GGA-PBEsol predicts that In4BiSb3 in I4mm (at 1 GPa) has a volume of 27.3 Å^3/atom. r²SCAN predicts that Si3GeSn2 in P3m1 (-1.5% biaxial strain in the (0001) plane) has a calculated bandgap of 0.24 eV. GGA-PBEsol predicts that Heusler YCu2In (remark: doubtful: two programs disagree under PBEsol) has a room-temperature resistivity of 16.4 micro-ohm cm. r²SCAN gives Mg4Si3GeN8 in P1 (+2.4% uniaxial strain along [010], other dimensions held) an average nearest-neighbor distance of 1.841 Å, a shortest Si–X distance (X in the first shell) of 1.742 Å and a longest Si–X distance (X = first-shell neighbor) of 1.786 Å. PET-OMat-S (machine-learned potential) predicts that Zn3PI3 in Pm (-1.2% uniaxial strain along [100]) has a volume of 30.9 Å^3/atom. GGA-PBEsol predicts that MgTiAuPt in F-43m has a K0 of 151 GPa. r²SCAN gives rhombohedral BaTiO3 in R3m (at 5 GPa) (remark: doubtful: two programs disagree under PBEsol) a Voigt–Reuss–Hill shear modulus of 75.08 GPa, a Young's modulus (Voigt–Reuss–Hill average) of 193.4 GPa, a Poisson's ratio from the Hill-averaged bulk and shear moduli of 0.288, a longitudinal sound speed in the polycrystalline material of 6.381 km/s, a polycrystalline transverse sound velocity of 3.483 km/s and a θD^el of 498.1 K. Measurements on BaTiO3 (P4mm) at ambient pressure find a shear modulus of 38 GPa (ceramic, 298 K, about 99% dense, ultrasonic), a Young's modulus of 110 GPa (298 K, poled ceramic), a Poisson's ratio of 0.31 (ceramic, density 5.5 g/cm3), a longitudinal speed of sound of 5.5 km/s (sample density 5.6 g/cm3) and a transverse speed of sound of 3160 m/s (298 K, poled ceramic, constant D). HSE predicts that Ag3CoAl4 in P4/mmm has a lowest zone-center optical phonon frequency (negative if imaginary) of 45.73 cm^-1. GGA-PBEsol predicts that In5As3SO2 in Pmm2 (+1.6% uniaxial strain along [100], other dimensions held) has a calculated bandgap of 0.00 eV. HSE gives chalcopyrite ZnGeAs2 (+3.6% biaxial strain in the (110) plane) a calculated bandgap of 0.45 eV. In experiments on unstrained ZnGeAs2 (I-42d), the band gap is 1.15 eV. GGA-PBEsol gives RbInF2Cl2 in P4/mmm (on the lattice of CsInF2Cl2) an optical transition energy (median) of 9.658 eV. GGA-PBEsol gives BaSrIrGa in R3m a density of electronic states g(E) within roughly 0.2 eV on either side of the Fermi level of 0.797 states/eV per atom, a Fermi-surface average of vF of 2.622 10⁵ m/s, a Voigt–Reuss–Hill shear modulus of 6.94 GPa, a Young's modulus (Voigt–Reuss–Hill average) of 19.00 GPa, a C11 of 61.47 GPa and a C12 of 41.33 GPa. GGA-PBEsol gives FeNiZn2 in P4/mmm (remark: without LO-TO splitting) a highest-frequency Γ mode without LO–TO splitting of 272 cm^-1. WC predicts that In2SiGeO6 in P31m has a direction-averaged hole mass mh (harmonic mean) of 0.896 m0. rSCAN predicts that Ta4Nb5 in P-3m1 (remark: doubtful: it includes the strain energy of another functional's geometry) has a ΔHf of 0.00 eV atom⁻¹. r²SCAN gives KCuGaBO4 in I-4 (remark: without LO-TO splitting) a highest-frequency Γ mode without LO–TO splitting of 855 cm^-1. r²SCAN predicts that TiAu2 in P4/nmm has a ρλ product along [001] of 32.58 10⁻¹⁶ Ω m². GGA-PBEsol predicts that AgInS2 in Pmn21 has a density of electronic states g(E) within roughly 0.4 eV on either side of the Fermi level of 0.083 states/eV per atom. PET-OMat-S (machine-learned potential) predicts that EuMn2P2 in P-3m1 (on the lattice of EuMn2As2) has a lowest zone-center optical phonon frequency (negative if imaginary) of 102.5 cm^-1. PET-MAD-S 1.6 (machine-learned potential) gives Sr2CuO4 in I4/mmm (at 16 GPa) a volume of 11.7 Å^3/atom. LDA predicts that Cu2ZrP2 in P-3m1 has a density of electronic states g(E) within roughly 0.2 eV on either side of the Fermi level of 0.143 states/eV per atom. TM gives Ta2Mo3 in Fmmm a ΔHf of -0.06 eV atom⁻¹. vdW-DF2 gives Re3Se4Te2 in P-3m1 (remark: doubtful) a near-EF spin polarization of 61.52 % and a maximum local spin moment of 1.005 μ_B. AM05 predicts that IrWO4 in I41md has a density of electronic states g(E) within roughly 0.4 eV on either side of the Fermi level of 0.457 states/eV per atom and a maximum local spin moment of 0.000 μ_B.